Computed values

Crystal & Symmetry & Functional & ΔE_f [eV atom⁻¹] \\
\hline
Cd3PAs & Cmme, no. 67 & PET-OMAD-S (machine-learned potential) & 0.14 \\